First-principles data

formula, system, functional, remark, result
Mo(CH₃NCH₂) adspecies on the Si termination of Mo₅Si₃(110), -, RPBE//rev-vdW-DF2, the same calculation in rev-vdW-DF2 missed its lab check, "ΔE_form (ref. Mo(s), CH₄(g), NH₃(g), H₂(g)) 3.51 eV"
gas-phase dissociative electron attachment e⁻ + SnH(NMe2) → Sn(NMe2)⁻ + H, -, ωB97M-V//ωB97X-D3(BJ), not checked against measurements, "Eth (thermochemical, 0 K) 2.10 eV"
hydrogenated amorphous carbon with 36 atomic percent hydrogen (simulated as C₉₆H₅₄), "reaction C=C + H2O → C(OH)-CH of one molecule with one C=C bond, at one 1.34 Å bond picked for a low transition state, with the attacked C bonded to 3 C, and the double bond's other C to 1 H and 2 C at angles of 116° and 128° to the bond", PBE0-D3(BJ) on r²SCAN+rVV10 geometries, the glass is a bond-switching model, calculated Eg(Γ) before the molecule arrives 4.30 eV; calculated Γ-point band gap of the supercell in the pre-reaction complex 4.32 eV; calculated Γ-point band gap of the cell at the transition state 3.33 eV; calculated cell bandgap at the Γ point after the reaction 4.29 eV
hydrogenated amorphous silicon carbon nitride (SiCN:H) with 21 at.% H (model composition Si₄₆N₃₂C₂₆H₂₈), "reaction Si-C + H2O → Si-OH + H-C of one molecule with one Si-C bond, cleavage product of one typical scissile bond (1.9 Å), from attack at Si bearing 2 N and 2 C, leaving-group C attached to 2 H and 2 Si at 107°, 110° and 112° to the original bond", r²SCAN+rVV10, the glass is a bond-switching model, Si···C separation of the attacked centre and the leaving atom 3.32 Å; distance from the molecule-derived O to the attacked Si site 1.63 Å; distance between the O of the molecule and the transferred H 2.02 Å; C···H distance (leaving atom to transferred atom) 1.08 Å
SiBr2Cl2 adsorbed on Si-terminated TaSi2(10-12), -, detailed balance with unit sticking on optB88-vdW//rev-vdW-DF2, the same calculation in rev-vdW-DF2 missed its lab check on binding energies, log₁₀ of the desorption rate coefficient in s⁻¹ at 200 °C 11.3; log₁₀ of the desorption rate coefficient in s⁻¹ at 300 °C 12.2; log₁₀ of the desorption rate coefficient in s⁻¹ at 400 °C 12.8
gas-phase reaction HfCpCl3 + Si(OH)(CH3)(OSiH3)2 → Hf(OSi(CH3)(OSiH3)2)CpCl2 + HCl, second reactant: a molecular model of a silanol beside a methyl; surface modeled: a low-k organosilicate, ωB97M-V//ωB97X-D3(BJ), not checked against measurements, reaction enthalpy ΔHr (298 K) -14.4 kJ mol⁻¹; reaction Gibbs energy ΔrG at 100 °C and 1 bar 10.8 kJ mol⁻¹; reaction Gibbs energy ΔrG at 200 °C and 1 bar 18.2 kJ mol⁻¹; reaction Gibbs energy ΔrG at 300 °C and 1 bar 25.7 kJ mol⁻¹; reaction Gibbs energy ΔrG at 400 °C and 1 bar 33.2 kJ mol⁻¹
rutile (TiO₂), "In atom occupying a Ti lattice site, under the most favourable growth conditions for the dopant, Δμ_In = -3.01 eV and Δμ_Ti = -7.76 eV relative to the elemental phases", r²SCAN with HSE06 band edges, not checked against measurements, ΔEf(q = +1) with the Fermi energy at the VBM 2.65 eV; ΔEf(q = -1) with the Fermi energy at the VBM 2.42 eV; ΔHf (EF = E_VBM + Eg/2) 0.73 eV
cyclo[CH(CH2CH3)CH2CH2CH2CH2] adsorbed on Al/Co-terminated CoAl(110), -, rev-vdW-DF2, this method missed its lab check on binding energies, harmonic free energy of adsorption at 10 Pa and 200 °C 0.52 eV; harmonic free energy of adsorption at 10 Pa and 300 °C 0.79 eV; harmonic free energy of adsorption at 10 Pa and 400 °C 1.05 eV
clean W(110), "reaction [S]* + Ru(EtCp)2 → EtCp* + [S]Ru(EtCp)* (Ru(EtCp)2 = bis(ethylcyclopentadienyl)ruthenium) at a full inhibitor layer of butanethiol (bound by BuSH → C4H9* + S* + ½ H2; 2.7 per nm²), supercell area of 1.48 nm²", rev-vdW-DF2//r²SCAN+rVV10, "not checked against measurements; a product has no bond to the surface, and might desorb", "reaction energy before product desorption, relative to the separated reactants 1.53 eV"
monoclinic HfO₂, "Li interstitial defect complexed with an Al atom occupying a Hf lattice site, most stable geometry for each charge state", DFT-HSE06, not checked against measurements, "relaxation volume ΔV_rel of the 0 charge state -3.1 Å3; dE_f/dε for biaxial strain in the (001) plane, tension positive, q = 0 146 meV/%; strain derivative of the defect formation energy under uniaxial tension along [100], charge state 0 27 meV/%"
dissociation of C₆H₉N₃O₂ into H⁺ and C₆H₈N₃O₂⁻ in aqueous solution, "ligand, in any protonation state: L-histidinate", ωB97M-V/C-PCM//B3LYP-D4 with no outer waters and a literature proton hydration energy, the same calculation in ωB97M-V/SMD missed its lab check, pKa value at 25 °C 10.7
gaseous ethane (C2H6), "C atom (bonded to 3 H and C; one of 2 alike), in the isolated-molecule limit", HSE06 ΔSCF on r²SCAN+rVV10 geometries, -, "C 1s ionization potential (IP, relative to vacuum, aligned to one experimental line) 290.73 eV; ΔEB(C 1s) relative to C bound to 4 H in CH₄(g) -0.11 eV"